{"compound": "BaCa(HPO4)2", "space_group": "P21/c", "method": "DFT-r2SCAN", "remark": "without LO-TO splitting", "top optical phonon [cm-1]": 2795}
{"compound": "CsCl-type CsAu", "space_group": "Pm-3m", "method": "DFT-r2SCAN", "remark": "without LO-TO splitting", "top optical phonon [cm-1]": 57}
{"compound": "Co2SeO3F2", "space_group": "Pnma, orthorhombic", "method": "r²SCAN+U", "remark": "without LO-TO splitting", "top optical phonon [cm-1]": 832}
{"compound": "PtBiTeO6", "space_group": "P-31c, trigonal", "method": "DFT-r2SCAN", "remark": "has imaginary modes; without LO-TO splitting", "top optical phonon [cm-1]": 589}